Computed values

## diamond cubic Si, Rh on a lattice site, charge 0, spin 1/2, about C3v symmetry, nucleus: Si with 4 Si at 2.34 to 2.35 Å, 2.34 Å from the atom with the most spin, mean of 3 alike
DD-PBE0 on HSE06 geometries results
remark: sensitive to the k-mesh; the isotropic part lacks core polarization
A$_{iso}$(²⁹Si): 2.58 MHz
axial spin-dipolar term b of the ²⁹Si A-tensor (A∥ = a$_{iso}$ + 2b): 0.52 MHz